NaLi<sub>3</sub>Be<sub>2</sub>S<sub>4</sub> (Cm) was studied in optB88-vdW (remark: doubtful: it includes the strain energy of another functional's geometry), where its enthalpy of mixing ΔH<sub>mix</sub> from the Ibam end members Na<sub>2</sub>BeS<sub>2</sub> and Li<sub>2</sub>BeS<sub>2</sub> equals 14.88 meV per atom.